According to DLPNO-CCSD(T)/CBS//B3LYP-D4 plus ωB97M-V/SMD solvation with no outer waters, the aqueous equilibrium [Sc(H2O)7]³⁺ + F⁻ ⇌ [ScF(H2O)5]²⁺ + 2 H2O (remark: the same calculation in ωB97M-V/SMD missed its lab check; the method's mean absolute error on like measurements is 9.5 log units) has a log10 of the stability constant at 25 °C of 27.5.